At the HSE level, monoclinic Pb7Ni8ZrI8O48 (space group C2, #5) shows a theoretical band gap of 2.0 eV.
At the r²SCAN+rVV10 level, monoclinic KTlS (space group P21/m, #11) shows a shear modulus of 10 GPa and a Young's modulus of 27 GPa.
At the r²SCAN level, cubic Mn17Fe12 (space group I-43m, #217) shows a formation energy of 0.1 eV per atom.
At the r²SCAN level, the (113) surface of YZrRu2 (space group P4/mmm) shows a surface energy of 2.1 J/m².
At the r²SCAN level, tetragonal Mn13Fe3 (space group P4/mmm, #123) shows a density of 6.91 g/cm³, an energy above competing phases of 55 meV/atom, a cohesive energy of 3.44 eV/atom and a states at Fermi level of 0.50 per eV per atom.
According to r²SCAN+rVV10, rhombohedral CsCl2F (space group R3m, #160) has a density of 3.49 g/cm³, an energy above competing phases of 33 meV/atom and a cohesive energy of 2.65 eV/atom.
According to G₀W₀@r²SCAN, with spin-orbit coupling where it matters, at 300 K, Sr4Al6O13 (space group I-43m) (start: r²SCAN, carriers: electrons) has a density-of-states mass of the electrons by G0W0 of 0.40 mₑ.
According to r²SCAN, monoclinic Sr3MoN4 (space group C2/c, #15) has an elongation of the equilibrium shape of 1.154, a flatness of the equilibrium shape of 1.12, a share of the equilibrium shape on its main form of face of 44 %, a mean surface energy of the equilibrium shape of 0.84 J/m², a formation energy of a 5 nm particle of -0.990 eV per atom and a sphericity of the equilibrium shape of 0.88.
According to r²SCAN, beta′-MoO3 (space group P21/c) has a shear modulus of 42 GPa and a Young's modulus of 89 GPa.
According to r²SCAN, tetragonal Mn2AgZn9 (space group P4/mmm, #123) has a largest atomic moment of 3.58 μB, a magnetisation of 0.00 T and a size of the spin polarisation at Fermi level of 0.00 %.
According to r²SCAN, tetragonal CaCu9Sn4 (space group I4/mcm, #140) has a formation energy of -0.1 eV per atom.
At the r²SCAN level, hexagonal TbPt2Cu3 (space group P6/mmm, #191) (remark: 4f levels left out) shows a theoretical band gap of 0.0 eV.
At the r²SCAN+rVV10 level, InNbS2 (space group P-6m2) shows a volume of 20 Å³ per atom.
According to r²SCAN+rVV10, orthorhombic BaAu2SnS4 (space group C2221, #20) has a formation energy of -0.9 eV per atom.
According to an optimally tuned hybrid (PBE-based, with a spin-orbit correction), tetragonal MgZn3Se4 (space group I-42m, #121) has a theoretical excess of the least direct gap over the band gap, by the optimally tuned hybrid of 0.00 eV.
At the r²SCAN level, Se at an interstitial site in B-type dysprosium sesquioxide (remark: 4f moments left out) shows a volume that one added Se atom takes up of 23.1 Å³ and a change of the cell's net moment with one Se atom added of 0.00 μB.
According to r²SCAN+rVV10, against HSE06's band edges, Ti incorporated on the Ag sublattice in monoclinic Ag2HgGeTe3S (space group Cm, #8) has a defect's deepest level, from the nearer band edge of 0.37 eV, a peak of the defect's emission of 0.22 eV and a defect's classical barrier to capture of 0.07 eV.
According to r²SCAN, the (021) surface of Ca3Cu2Zn3 (space group Cmcm) has a surface energy of 0.8 J/m².
According to the study of a defect (r²SCAN, along one configuration coordinate), Ni on In's site in Cu2ZnIn2S5 (space group Cm) has a width of the defect's emission band at half its height, at 300 K of 0.30 eV and a defect's Huang-Rhys factor of 20.6.
According to HSE06 with spin-orbit coupling, monoclinic Ag2HgSiSe3S (space group Cm, #8) has a theoretical band gap of 1.1 eV.
According to RPBE, orthorhombic lanthanum copper oxide(010) surface (remark: on (010), next to La and O) has a barrier to splitting gaseous H2 in RPBE of 0.17 eV, a barrier to splitting adsorbed H2 in RPBE of 0.29 eV, a transition-state energy for splitting H2 in RPBE of 0.17 eV and an energy of H2's fragments side by side in RPBE of -0.10 eV.
According to the RPA on formation and cohesion (on r²SCAN's orbitals), antiperovskite Mg3AsN has a cohesive energy by the RPA of 3.24 eV per atom.
According to r²SCAN, orthorhombic Ca6Ag2Hg (space group Immm, #71) has a largest atomic moment of 0.15 μB, a magnetisation of 0.02 T and a size of the spin polarisation at Fermi level of 9 %.
At the r²SCAN+U level, rhombohedral Ba2MnTiO6 (space group R-3m, #166) shows a largest atomic moment of 2.65 μB, a magnetisation of 0.00 T and a lead of parallel spins over the best other order of -6 meV per magnetic atom.
At the r²SCAN level, tetragonal Cu2BeSnSe4 (space group I-4, #82) shows a density of 5.50 g/cm³, an energy above competing phases of 19 meV/atom and a cohesive energy of 3.60 eV/atom.
At the r²SCAN level, half-Heusler MnCoSb (space group F-43m, #216) shows a largest atomic moment of 3.69 μB, a magnetisation of 0.73 T, a size of the spin polarisation at Fermi level of 68 % and a lead of parallel spins over the best other order of 9 meV per magnetic atom. In experiments on it, the saturation moment per atom is 1.33 μB (C1b).
According to r²SCAN, cubic Y8FeNi7Bi8 (space group F-43m, #216) has a formation energy of -0.7 eV per atom.
At the r²SCAN, of the electrons alone, at long wavelengths level, melilite-type Ca2ZnGe2O7 shows a birefringence of 0.007 and a refractive index of 1.768.
According to r²SCAN+rVV10, monoclinic Fe2VSe3 (space group P21/m, #11) has a net magnetic moment of 0.0 μB per atom.
At the r²SCAN+rVV10 level, tetragonal RbAuPb3 (space group I4mm, #107) shows a volume of 32 Å³ per atom.
According to r²SCAN+rVV10, SrPb3S4 (space group Cmmm) has a density of 6.55 g/cm³, an energy above competing phases of 10 meV/atom and a cohesive energy of 4.07 eV/atom.
According to r²SCAN+rVV10, monoclinic Na3LiGa4Se6 (space group C2/m, #12) has a net magnetic moment of 0.0 μB per atom.